According to r2SCAN+rVV10, amorphous Ti53Ta30Nb11Si6 oxide (remark: a learned potential made the glass) has a mass per unit volume of 5.33 g/cc.
At the r2SCAN+rVV10 level, Al0.75La0.18Hf0.07Ox glass (remark: a learned potential made the glass) shows a harmonic specific heat at 500 K of 0.657 J g⁻¹ K⁻¹ and a harmonic specific heat at 600 K of 0.687 J g⁻¹ K⁻¹.